Calculated properties

At the DD-RSH-CAM level, tetragonal KNbO3 (biaxially strained by -2% in the (110) plane) shows a computed smallest direct gap of 4.608 eV.